Crystal & Symmetry & System & Functional & Remark & Result \\
\hline
CuAl$_2$ & I4/mcm, no. 140 & migration of a lattice Cu atom into a neighboring V_Cu site, hop length 2.4 Å, hop vector (0, 0, -0.5) in units of the lattice vectors a, b, c & RPBE + a wind-force scattering model & the same calculation in r2SCAN missed its lab check & electron-wind coefficient K, the wind's effective charge times the resistivity (negative if pushed along the electron flow) (current along the jump) -145 μΩ cm \\
gas-phase reaction Hf(CH3)2Cp2 + Si(OH)(OSiH3)3 → Hf(CH3)Cp2(OH) + Si(CH3)(OSiH3)3 & - & second reactant: a molecular model of a lone silanol; surface modeled: silica & PBE0-D3(BJ)//ωB97X-D3(BJ) & not checked against measurements & activation enthalpy at 298 K (from separated reactants, singlet path) 50.8 kJ/mol \\
isolated neutral N–Nb atom pair & - & lowest-lying state found, measured from the free-atom dissociation limit & scalar-relativistic MP2 & not checked against measurements & interaction energy (0.3 Å apart) 2350.7 eV; interaction energy (0.35 Å apart) 1599.1 eV; interaction energy (0.4 Å apart) 1123.8 eV; interaction energy (0.45 Å apart) 814.3 eV; interaction energy (0.5 Å apart) 605.2 eV; interaction energy (0.6 Å apart) 347.8 eV \\
amorphous In-Ga-Zn-O (In:Ga:Zn = 2:1:1) & - & Zn atom (bonded to 4 O; 2.56 Å from the defect) at interstitial H (charge -1; as a hydroxyl; nearest metals Ga at 2.3 Å, Ga at 2.4 Å, Zn at 2.6 Å, Zn at 2.6 Å and Zn at 2.6 Å) & r2SCAN & such values missed their lab check; a learned potential made the glass; it may ionize in a larger cell; metals trap two of the electrons, and in HSE06 such forms are almost never as stable as charge +1; the sign means little, as η is near 1 & quadrupole coupling C_Q of ⁶⁷Zn 16.7 MHz; field-gradient asymmetry η 0.95 \\
1T-HfS2 & P-3m1 & Sn on Hf's site & DD-RSH-CAM & - & transition level above valence band (0/-1) 1.72 eV; transition level below conduction band (0/-1) 0.33 eV \\
aqueous Si-O scission with OH⁻ as the etching species (Si(OSiH$_3$)$_2$F-OSiH$_3$ cluster for SiO$_2$) & - & plus 3 explicit H2O, etchant conc. 1 M, proceeding associatively & ωB97M-V/C-PCM//B3LYP-D4 & this method missed its lab check & Gibbs energy barrier at 25 °C (largest rise from the reactants or any minimum reached first) 47.0 kJ/mol; log10 of the Eyring rate per bond in s⁻¹ (25 °C, 1 mol/L of etchant) 4.6 \\
HF attack on cluster-modeled low-k organosilicate (SiF$_3$-CH$_3$) in water with Si-C bond rupture & - & 1 further explicit water, etchant at 1 mol/L, associative path & DLPNO-CCSD(T)/CBS//B3LYP-D4 plus ωB97M-V/SMD solvation & this method missed its lab check & Gibbs energy barrier at 25 °C (largest rise from the reactants or any minimum reached first) 157.6 kJ/mol; log10 of the Eyring rate per bond in s⁻¹ (25 °C, 1 mol/L of etchant) -14.8 \\
p(2×2)-O/Ir(111) (0.25 ML, fcc hollow) & - & C atom (bonded to 3 C and Pt) of intact adsorbed Pt(MeCp)Me3, surface coverage 0.98 nm⁻² & r2SCAN ΔSCF on r2SCAN+rVV10 geometries & not checked against measurements & core-level C 1s binding-energy shift (relative to C bonded to 3 C and Pt in gaseous Pt(MeCp)Me3, after adding the adsorbate-free surface's work function) -0.09 eV; initial-state part of the C 1s shift (relative to C bonded to 3 C and Pt in gaseous Pt(MeCp)Me3, after adding the adsorbate-free surface's work function) 1.70 eV; final-state (screening) part of the C 1s shift (relative to C bonded to 3 C and Pt in gaseous Pt(MeCp)Me3, after adding the adsorbate-free surface's work function) -1.79 eV \\
cation-anion co-doped Hf$_{0.5}$Zr$_{0.5}$O$_2$ (Nb on 6.25% of metal sites, N on 3.12% of anion sites) in the antipolar orthorhombic Pbca phase & - & fully relaxed, single Hf$_{15}$Zr$_{15}$Nb$_2$O$_{62}$N$_2$ SQS & r2SCAN & not checked against measurements & energy relative to the polar Pca21 phase -10.6 meV per formula unit \\
aqueous-phase hydrolysis of the Ta-O linkage by H$_3$O⁺ in the TaO(OH)$_2$-OTaO(OH)$_2$ cluster representing Ta$_2$O$_5$ & - & 1 further explicit water, etchant at 1 mol/L, hydrolysis & ωB97M-V/SMD//B3LYP-D4 & this method missed its lab check; includes the metal's uptake of water; the metal may hold too few waters; with so few waters the separated reactants lie too high, so the etchant seems too reactive; forms with a further bridge, which can be much lower, were left out & Gibbs energy of the reactant complex relative to the separated reactants (25 °C) -58.8 kJ/mol; Gibbs energy of the product complex relative to the separated reactants (25 °C) -0.6 kJ/mol \\
Ta-terminated rock-salt TaN(111) / CsCl-type RuAl(110) junction & - & listed bottom to top, common cell with 12:8 surface unit cells, peak strain 2.2%, successive crystals' close-packed directions rotated 8° & r2SCAN & this method missed its lab check; an idealized interface; it has moments that may be an artifact & work of adhesion (between the lower TaN and the upper RuAl) 5.17 J/m² \\
the reaction Ru(tmm)(CO)3(g) + SiCl4(g) → Ru(s) + SiCl2(g) + 2 C2H2(g) + 3 CO(g) + 2 HCl(g) & - & tmm: trimethylenemethane & CCSD(T) with measured sublimation enthalpies & - & reaction enthalpy at 298 K 8.51 eV \\
gaseous ReOF2 & - & name: difluorooxorhenium & ωB97M-V without VV10//ωB97X-D3(BJ) & - & dipole moment 0.24 D \\
EtCp adsorbed on Al/Ir-terminated IrAl(110) & - & - & r2SCAN+rVV10//rev-vdW-DF2 & the same calculation in rev-vdW-DF2 missed its lab check & formation energy (against CH4(g) and H2(g)) 6.37 eV \\
(31$\bar{4}$2) TB in h.c.p. Zr & - & - & RPBE & not checked against measurements; may depend on the cell's size; the boundary is a wide layer & work of separation 2.55 J/m² \\
amorphous HfO$_2$ with 6.7 OH/nm² & - & reaction C6H13S* → C6H12 + S* + H* at a full inhibitor layer of hexanethiol (bound by HexSH + OH* → C6H13S* + H2O; 4.2 per nm²), surface cell area 1.19 nm² & transition-state theory on r2SCAN+rVV10 & this method missed its lab check on layers' densities and losses; one patch of a glass that a learned potential made; with estimated vibrations & log10 of the prefactor of the forward reaction in s⁻¹ (250 °C) 12.9; log10 of the rate constant of the forward reaction in s⁻¹ (250 °C) -6.6 \\